We ran DFT (LDA) on Cd2HgZn3O6 (P3m1) and found that its V/N is 13.5 Å³/atom. When ZnPdLaGe₂ (I4̄m2, tetragonal) (biaxial ε∥ = -1%, (110) plane) is calculated with BEEF-vdW, the V/N is 19.8 Å³/atom.